Within WC, NbWHfC3 (P3m1, no. 156) is found to have a calculated bandgap of 0.00 eV. KTaO3 (Cmmm) was studied in hybrid DFT (HSE06), where its calculated bandgap equals 3.59 eV. As measured, KTaO3 (perovskite, Pm-3m) has a band gap of 3.5 eV. Within hybrid DFT (HSE06), scandium(III) sulfide (C2/m, no. 12) (uniaxial strain ε = -2.25% along [010]) is found to have a calculated bandgap of 2.01 eV. Experiment gives unstrained Sc2S3 (Fddd) a band gap of 2.78 eV. CdHg2STe2 (C222) was studied in HISS, where its calculated bandgap equals 0.00 eV. Within WC, YTlSe2 (P63/mmc) (-1% biaxial strain in the (0001) plane) is found to have a calculated bandgap of 1.17 eV. Within hybrid DFT (HSE06), InGa2Al3Sb6 (P3m1, no. 156) (-1% (11-20) biaxial strain) is found to have a calculated bandgap of 0.75 eV. Within TASK, TiSn3S6Se2 (R-3m) is found to have a calculated bandgap of 0.93 eV. MoMnFeAl (P4mm, no. 99) (+2.4% (100) biaxial strain) was studied in hybrid DFT (HSE06), where its calculated bandgap equals 0.00 eV. SbInSe3 (P21/m, no. 11) (same cell size and shape as SbInS3) was studied in vdW-DF-cx, where its calculated bandgap equals 0.17 eV. When unstrained SbInSe3 (α, orthorhombic) is measured, the band gap is 1.1 eV. Within hybrid DFT (HSE06), L12 CrPt3 (Pm-3m) (+1.5% biaxial strain in the (001) plane) is found to have a calculated bandgap of 0.00 eV. Within RS-DDH, ordered ZnSe0.5Te0.5 (P3m1, no. 156) (under 1 GPa) is found to have a calculated bandgap of 1.51 eV. As measured, ZnSe0.5Te0.5 (alloy, F-43m) at ambient pressure has a band gap of 2.3 eV. Within PBEsol+SOC, BaZrCo2 (P4/mmm) is found to have a calculated bandgap of 0.00 eV. Within hybrid DFT (HSE06), B3N2As (P3m1, no. 156) (under 2 GPa) is found to have a calculated bandgap of 0.00 eV. Within WC, HfZrCSe (P-6m2, no. 187) (same cell size and shape as HfZrCS) is found to have a calculated bandgap of 0.00 eV. CdSnSiO5 (C2/c, no. 15) (under 8 GPa) was studied in DFT (PBEsol), where its calculated bandgap equals 2.64 eV. GaAl3N3P (Amm2, no. 38) was studied in hybrid DFT (HSE06), where its calculated bandgap equals 0.38 eV.